* O1-NiO2 (space group P-3m1): PBE+D3(BJ) energy relative to the I4/m structure -46.10 meV/atom
* VO2(R): r²SCAN (remark: doubtful: it includes the strain energy of another functional's geometry) energy relative to the I4/m structure -62.18 meV/atom
* MoMgPb2O6 (space group Fm-3m): LAK (remark: doubtful: it includes the strain energy of another functional's geometry) energy relative to the I4/m structure 2.22 meV/atom
* tetragonal TiPbO3: PBEsol energy relative to the I4/m structure -14.91 meV/atom
* cubic double perovskite WCdSr2O6: r2SCAN+D3(BJ)-ATM (remark: doubtful: it includes the strain energy of another functional's geometry) energy relative to the I4/m structure 53.83 meV/atom
* ZrPbO3 (space group P4mm): r2SCAN+rVV10 energy relative to the I4/m structure -64.05 meV/atom